## gaseous TiOF2⁻, doublet, anion of: difluorooxotitanium
ωB97X-D3(BJ) results
R_Ti–O: 1.661 angstrom
distance from central Ti to ligand F: 1.887 angstrom
θ_F-Ti-F: 120 °
angle subtended at Ti by F and O: 120 °

## second intermediate in Ti–O bond cleavage of Ti(OH)3-OTi(OH)3 (TiO2 cluster model) by HCl in water, 3 further explicit waters, etchant at 1 mol/L, its parts already together, a path on which the metal first binds the new group; at this point: with the bond whole and a new group other than water on the metal
B3LYP-D4/C-PCM results
Ti–O_LG distance (LG: leaving group): 2.093 angstrom
Ti-Cl bond length (entering group): 2.376 angstrom
new bond–leaving group bond angle: 83 °